Computed values

- amorphous InGaZnO4, O atom (bonded to 3 In at 2.05 to 2.19 Å), defect-free, quenched sample 4: r²SCAN with semicore states (remark: such values missed their lab check; a learned potential made the glass) quadrupole coupling C_Q of ¹⁷O 5.05 MHz